1. tetragonal ZrIn₃ (I4/mmm, tetragonal), +2.4% biaxial strain parallel to (001): r2SCAN strain along the (001) plane normal -1.498 %
2. tetragonal Zn₃S₂Te (I4̄m2, tetragonal), +1.2% biaxial strain parallel to (001): HSE06 strain along the (001) plane normal -1.474 %
3. tetragonal Rb₂CrF₅ (P4/mmm, tetragonal), +1.5% biaxial strain parallel to (001): HSE06 strain along the (001) plane normal -0.311 %
4. tetragonal YTaAs (I4/mmm, tetragonal), +2.25% biaxial strain parallel to (001): r2SCAN strain along the (001) plane normal -1.395 %
5. zircon-type hafnium(IV) silicate, +1% biaxial strain parallel to (001): r2SCAN strain along the (001) plane normal -0.598 %
6. tetragonal AlBP₂ (P4̄m2, tetragonal), -0.5% biaxial strain parallel to (001): r2SCAN strain along the (001) plane normal 0.291 %
7. tetragonal FeCo₂Sb (I4/mmm, tetragonal), -1.5% biaxial strain parallel to (001): PBEsol strain along the (001) plane normal 1.995 %
8. tetragonal diindium pentatelluride (I4/m, tetragonal), -4.5% biaxial strain parallel to (001): r2SCAN strain along the (001) plane normal 1.428 %